Calculated properties

HSE06@PBE predicts that Ag2TaNbO6 (R-3) has a computed VBM–CBM gap of 3.5 eV. DFT-PBEsol gives ZrTa$_2$WC$_4$ (Cmmm) (biaxial ε$_∥$ = +2%, (010) plane) a density of electronic states g(E) within roughly 0.2 eV on either side of the Fermi level of 0.324 states/eV per atom. DFT-PBE gives Pb$_2$FeNbO$_6$ (P4/mmm) a mean atomic volume of 13 Å^3/atom. DFT (LDA) predicts that HfZrO4 (Pc) (+2% biaxial strain in the (100) plane) has a unit-cell parameter a of 4.985 Å, a lattice parameter b of 5.262 Å, a unit cell dimension c of 5.325 Å, a density ρ of 8.046 g/cm3, a mean distance to the closest neighbouring atom of 2.071 Å and a min. O–1NN distance of 2.031 Å. PBE+D3 predicts that InAlSe$_3$ (R32) has a mean atomic volume of 23 Å^3/atom. DFT-PBE gives Pb2HfTiO6 (P4/mmm) a min. optical phonon freq. at Γ (imag. as negative) of -232.6 cm-1. DFT-HSE06 predicts that CsCdI$_2$Br (Pmm2) (remark: doubtful: it includes the strain energy of another functional's geometry) has a relative energy vs. Pmmm ordering of 14.84 meV/atom. rigid-ion Morse (force field) predicts that ZnSiO$_3$ (Imm2) (biaxial ε$_∥$ = +2%, (010) plane) has a strain-induced change in total energy of 8.534 meV/atom and an average in-plane stress (σ$_{xx}$ + σ$_{yy}$)/2 (tensile > 0) of 7.184 GPa. DFT-PBEsol gives VPt$_2$Se$_4$Te$_2$ (C2/m) a magnetization M of 0.2 μB per atom. RPBE predicts that Ga$_3$PSb$_2$ (I-4m2) (cell parameters taken from In$_3$PSb$_2$) has a min. optical phonon freq. at Γ (imag. as negative) of 56.44 cm-1. SevenNet-l3i5 (machine-learned potential) predicts that MnFePd$_3$Ni$_3$ (P-4m2) has an E$_f$ of -0.1 eV/atom. rigid-ion Morse (force field) predicts that Ca$_2$TiSnO$_6$ (P4/mmm) (remark: without LO-TO splitting) has a highest-frequency Γ mode without LO–TO splitting of 861 cm-1.